Computed values

| crystal | space group | system | theory | bulk modulus [GPa] |
|---|---|---|---|---|
| CaPdSr3 | I4mm | at the lattice parameters of BaSr3Pd | DFT (PBEsol) | 13 |
| ScW5 | C2/m | - | DFT (PBEsol) | 245 |